SiO$_2$ (space group P3$_1$21), cleavage fracture on (0001) planes, α-quartz type, cleaved between atomic layers 0.54 Å apart, both surfaces O-terminated | r²SCAN (remark: not checked against measurements; may depend on the slab's thickness; the slab may have begun to change phase, so it may depend on the thickness) | ideal work of separation to form two surfaces relaxed with (1×1) periodicity: 1.202 J m-2
the gas-phase dissociative electron attachment e⁻ + MgH(NH2) → Mg(NH2)⁻ + H | r2SCAN-D4//ωB97X-D3(BJ) (remark: not checked against measurements) | thermochemical threshold E$_{th}$(0 K): 1.94 eV
cristobalite-like GeSe2 (space group I-42d), interstitial Na | HSE (remark: this charge state isn't settled) | nearest-neighbor Na-Se distance (charge state +1): 2.73 angstrom | nearest-neighbor Na-Se distance (charge state -1): 2.71 angstrom | nearest-neighbor Na-Se distance (charge state -2): 2.70 angstrom | nearest-neighbor Na-Se distance (charge state -3): 2.68 angstrom
pristine TiN(100), reaction nPrCOOH → C4H7O2* + H* (by O-H scission, with the H going to the surface's N; nPrCOOH = butanoic acid), lateral cell area: 1.16 nm² | optB88-vdW//r2SCAN+rVV10 (remark: not checked against measurements) | final-state energy with products adsorbed, relative to reactants at infinite separation: -1.78 eV
amorphous multicomponent oxide with In, Ga and Zn cations in a mole ratio of 1:3:6, O atom (bonded to 1 Ga and 3 Zn; 3.77 Å from the defect) at an O vacancy holding two H (charge +2; as one H on metal and a hydroxyl; the missing O was bonded to 1 Ga and 3 Zn; nearest metals Ga at 1.7 Å, Zn at 2.0 Å, Zn at 2.1 Å, Zn at 2.4 Å and Ga at 3.3 Å) | r²SCAN (remark: not checked against measurements; a learned potential made the glass; includes a lasting rearrangement of the glass; without the cell's charged background, about 0.2 eV higher per unit of positive charge; with the core hole its sign may differ) | initial-state O 1s binding energy relative to the average for oxygen in the defect-free film: -0.34 eV | O 1s binding energy shift without final-state effects, relative to the same atom in the absence of the defect: 0.01 eV
Pca2₁ ZrO$_2$ with 6.25% Ce on the cation sites, (001) film under -1% biaxial strain, one quasirandom Zr$_{30}$Ce$_2$O$_{64}$ supercell, lowest of the unconstrained polarization-reversal paths found, 32 f.u. reversed | HSE06 on r2SCAN+rVV10 geometries (remark: not checked against measurements) | energy barrier to polarisation reversal, ΔE$_b$: 30.3 meV per formula unit
dissociation of adsorbed Al(C$_2$H$_5$)$_2$F into adsorbed Al(C$_2$H$_5$)$_2$ and F on the Al/Ni-terminated NiAl(110) surface | r2SCAN+rVV10//rev-vdW-DF2 (remark: this method puts whole depositions too far uphill) | energy change of the surface reaction, each species adsorbed on its own: 0.63 eV
CH$_2$CO* on Ni(111) | rev-vdW-DF2 (remark: this method missed its lab check) | ΔE$_{ads}$ (negative for stable adsorption): -1.40 eV | formation energy w.r.t. CH$_4$(g) + H$_2$O(g) + H$_2$(g): 2.46 eV
alpha-Al$_2$O$_3$, Au atom occupying an Al lattice site, orientational average, Au in an off-center position, net defect charge -2, free-carrier scattering omitted | PBEsol (partly with r2SCAN force constants) + T-matrix and Boltzmann transport (remark: the same calculation in r2SCAN missed its lab check on dopants that give free carriers; the defect's scattering is probably a little low) | κ$_{lat}$(300 K) at a defect concentration of 1×10¹⁷ cm⁻³: 36.4 W/mK | k$_L$ (300 K, defect conc. 1e18 cm⁻³): 35.9 W/mK | κ$_{lat}$(300 K) at a defect concentration of 1×10¹⁹ cm⁻³: 33.1 W/mK | lattice thermal conductivity (LTC) with 1 × 10^20 defects/cm^3 at T = 300 K: 22.9 W/mK | k$_L$ (300 K, defect conc. 1e21 cm⁻³): 8.27 W/mK
Si(100)-(2×1):H with one H per dimer atom versus amorphous SiO$_2$ with 4.1 OH nm⁻², initial uptake of Si3H8 with no inhibitor, partial pressure of the precursor: 10 Pa | transition-state theory on r2SCAN+rVV10 (no better than guessing on published processes) (remark: this method missed its lab check on sticking probabilities; first steps on ideal surfaces, not a film's selectivity; one patch of a glass that a learned potential made; the slab has a lower form; this approach missed its lab check on selectivity) | log10 of the uptake rate on H-terminated Si normalized to that on SiO$_2$ at 400 °C: -5.3 | log10 of the uptake rate on H-terminated Si normalized to that on SiO$_2$ at 500 °C: -4.5 | log10 of the uptake rate on H-terminated Si normalized to that on SiO$_2$ at 600 °C: -3.8
the gas-phase abstraction SiHCl3 + NH2 → SiCl3 + NH3 | r2SCAN-D4//ωB97X-D3(BJ) (remark: the same calculation in ωB97M-V missed its lab check on activation energies) | activation enthalpy ΔH‡ at 298 K for the doublet pathway from isolated reactants: -3.9 kJ/mol
bare wurtzite ZnO(10-10), ligand transfer O* + TiF4 → O-TiF3* + F*, which hands F to a top Zn atom (originally bonded to 3 O), 1.34 nm² cell | rev-vdW-DF2//r2SCAN+rVV10 (remark: not checked against measurements; a higher saddle may lie on the way; the ligand ends on another atom; the saddle may be that of another motion) | energy barrier from the adsorbed state: 0.83 eV | ΔE$_{TS}$ (relative to the separated reactants): -1.02 eV | E$_b$,rev: 0.83 eV
amorphous Ga-Zn-O with Ga:Zn = 5:1, O atom (bonded to 2 Ga and 1 Zn at 1.83 to 1.96 Å), undefected host, quenched structure no. 2 | HSE06 on r2SCAN geometries (remark: such values missed their lab check; a learned potential made the glass) | ¹⁷O C_Q: 5.25 MHz
O interstitial in amorphous In-Ga-O (In:Ga = 1:5), at a site where it rests at charge 0 as a peroxide ion, with O bonded to Ga at 1.88 Å, In at 2.13 Å, and O bonded to Ga at 1.86 Å | HSE06 (relaxed in HSE06) (remark: a learned potential made the glass; not checked against measurements, and a related check on crystals missed; one site in one model) | (0/−1) acceptor level below the conduction band: 0.94 eV | (0/−1) acceptor level above the valence band: 2.22 eV
an N vacancy near the interface of Si3N4 on the polar faces of GaN, 1.5 Å into the amorphous Si3N4 from interface 1, the Ga face, (0001), of GaN against Si3N4, at a site bonded to 1 Ga + 2 Si | HSE (remark: one site in one model; a metastable level; the defect moves or rebonds away from this site; this method missed its lab check; includes rebonding) | vertical trap level above E$_V$ of GaN, charge state 0 → -1: 3.73 eV | E$_{relax}$ after vertical transition (0 → -1): 1.69 eV | vertical trap level above E$_V$ of GaN, charge state -1 → 0: 0.49 eV | E$_{relax}$ after vertical transition (-1 → 0): 1.54 eV | mass-weighted structural difference between the equilibrium geometries in charge states 0 and -1: 4.7 amu^½ Å
Nb in place of one Si atom 3.0 Å below the Co/Si-terminated CoSi(100) surface | BEEF-vdW on rescaled rev-vdW-DF2 geometries (remark: the same calculation in rev-vdW-DF2 missed its lab check on pure metals; the clean slab may be magnetic) | substitution energy of Nb for Si relative to bulk Nb and bulk Si: 1.34 eV